DFT results

formula  case  theory  remark  ionisation energy from the bulk band edge (face with the higher vacuum level) [eV]  bulk-referenced ionization potential on the side with the lower vacuum level [eV]
slab model of the monoclinic Hf$_{0.5}$Zr$_{0.5}$O$_{2}$ (111) surface (P21/c, free-standing, 5 cation layers)  Hf and Zr in alternate planes, with 2 × (O replaced by 2 F) on each face per 49 Å² cell  one-shot HSE06 on r2SCAN+rVV10 orbitals and geometries  this method missed its lab check; the k-mesh can miss a band edge  9.25  9.19